Compound & Symmetry & Method & Shear modulus [GPa] & Young's modulus [GPa] & Poisson ratio & Density [g/cm³] & Hydrostatic bulk modulus [GPa] & Universal anisotropy index \\
\hline
Sr4CuFe3O12 & Im-3m & r²SCAN+U & 89.3 & 223 & 0.25 & 5.68 & 148 & 0.12 \\
CaHf$_2$Rh$_3$ & P4/mmm & r²SCAN & 50.5 & 133 & 0.32 & 10.6 & 120 & 0.11 \\
Sr$_8$Mg & I4/mmm & r²SCAN & 7.5 & 18.9 & 0.26 & 2.59 & 12.9 & 2.9 \\
MgGaAl & Pnma & r²SCAN & 29.5 & 77.3 & 0.31 & 3.66 & 67.2 & 0.56 \\
Ti$_2$RhIr & Cmmm & r²SCAN & 74.0 & 200 & 0.35 & 11 & 226 & 0.24 \\
ScCu$_2$As$_2$ & P$\bar{3}$m1 & r²SCAN & 32.4 & 88.0 & 0.36 & 6.25 & 102 & 0.84 \\
Ba$_3$Sr$_2$CaS$_6$ & C2/m & r²SCAN+rVV10 & 30.9 & 77.1 & 0.25 & 3.90 & 51.0 & 0.71 \\
Y5Pd4In & P4/mmm & r²SCAN & 32.4 & 86.4 & 0.34 & 7.29 & 87.6 & 0.01 \\